When HfO₂ (polar orthorhombic, Pca2_1) co-doped with La on 12.5% and Ti on 6.25% of cation sites, with charge-compensating vacancies on 3.12% of the O sublattice (unstressed, one Hf₂₆La₄Ti₂O₆₂ special quasi-random structure, single-domain, long axis labelled 1, positive 3 along the polarization relative to the fluorite parent phase) is calculated with r2SCAN+rVV10 (remark: not checked against measurements; the polar phase is strongly distorted; uncertain, as one strain is very soft; functionals disagree widely), the piezoelectric constant d33 is -3.0 pm/V.
When the aqueous equilibrium [Ir(OH)5(H2O)]⁻ ⇌ [Ir(OH)6]²⁻ + H⁺ is calculated with r2SCAN-D4/SMD//B3LYP-D4 with no outer waters and a literature proton hydration energy (remark: the same calculation in ωB97M-V/SMD missed its lab check; the method's mean absolute error on like measurements is 4.0 log units), the pKa at 25 °C is 11.7.
When the isolated neutral Co–Hf diatomic system (best candidate found for the electronic ground state) is calculated with scalar-relativistic r2SCAN, the highest occupied orbital energy (1.3 Å apart) is -3.36 eV, the highest occupied orbital energy (1.4 Å apart) is -3.40 eV, the highest occupied orbital energy (1.5 Å apart) is -3.44 eV, the highest occupied orbital energy (1.6 Å apart) is -3.48 eV, the highest occupied orbital energy (1.8 Å apart) is -3.61 eV and the highest occupied orbital energy (2 Å apart) is -3.77 eV.
When rhombohedral LiNbO₃ [No. 161] (LiNbO₃ prototype, [101̄0] compression, all other stresses zero) is calculated with PBEsol, the true compressive stress (at 12% compressive strain) is 25.4 GPa, the true compressive stress (at 14% compressive strain) is 30.4 GPa and the true compressive stress (at 16% compressive strain) is 35.7 GPa.